When Ta_Al in aluminum nitride (charge -1, spin 3/2, about Cs symmetry, nucleus: Al with 4 N at 1.82 to 1.90 Å, 3.21 Å from the atom with the most spin, mean of 2 alike) is calculated with PBEsol on HSE06 geometries (remark: sensitive to the k-mesh), the quadrupole coupling eQVzz/h of ²⁷Al is -3.31 MHz and the net spin on the atom (in its Voronoi cell) is 0.027 electrons.